Calculated properties

With PBEsol, we obtain for Hf2IrRhPd2Ga2 in P-4m2 a density of states within about 0.2 eV of the Fermi level of 0.601 states/eV per atom.